Computed values

With r²SCAN+rVV10 with HSE06 band edges, we obtain for a C dopant on a S site (CS) in wurtzite cadmium monosulfide in No. 186 (remark: a charge may not be stable) a double acceptor level (1-/2-) above Ev of 2.05 eV and a double acceptor level (1-/2-) below Ec of 0.18 eV.